Calculated properties

formula; space group; case; functional; remark; result
Heusler MgNi2Sb; -; palladium incorporated on the nickel sublattice, sublattice concentration 1/16; r²SCAN; -; DOS within ~0.4 eV of EF 0.442 states/eV per atom
Sc4RhZnGa2; R-3m; neutral zinc vacancy, 32 atoms per supercell; HSE; -; DOS within ~0.4 eV of EF 0.431 states/eV per atom
Sc10TaGe5; Amm2; middle dopant pair; HSE; -; DOS within ~0.4 eV of EF 0.531 states/eV per atom
Sc5HfN6; C2/m; Mo substituting for Sc (site 1 of 3), 1 in 15; optPBE-vdW; -; DOS within ~0.4 eV of EF 0.166 states/eV per atom
ordered Sn0.4Ge0.6; C2; -; HSE12s; -; DOS within ~0.4 eV of EF 0.019 states/eV per atom
YB4; P4/mbm; Ga substituting for B (site 1 of 3), 1 in 32; r2SCAN+SOC; -; DOS within ~0.4 eV of EF 0.120 states/eV per atom
CsCl-type TiRu; -; lanthanum incorporated on the titanium sublattice, doped with 25% lanthanum; WC; -; DOS within ~0.4 eV of EF 0.575 states/eV per atom
Ca2FeO3Br; P4/nmm; -; BEEF-vdW; not the ground state; "DOS within ~0.4 eV of EF 0.372 states/eV per atom; maximum local spin moment 3.520 μB"